{"compound": "Ru2SnSi", "space_group": "P21", "method": "PBEsol", "mean distance d_avg of the 13 nearest atoms from the Sn site [Å]": 2.860}